Computed values

According to r2SCAN, tetragonal gadolinium dicarbide has an elastic tensor component C11 of 176 GPa, an elastic tensor component C12 of 88.8 GPa, an elastic tensor component C13 of 18.5 GPa, an elastic tensor component C33 of 452 GPa, an elastic tensor component C44 of 12.3 GPa and an elastic tensor component C66 of 80.5 GPa. According to r2SCAN, Y2RuSnC [P4/mmm] has an elastic tensor component C11 of 191 GPa, an elastic tensor component C12 of 39.7 GPa, an elastic tensor component C13 of 70.6 GPa, an elastic tensor component C33 of 331 GPa, an elastic tensor component C44 of 47.4 GPa and an elastic tensor component C66 of 22.2 GPa.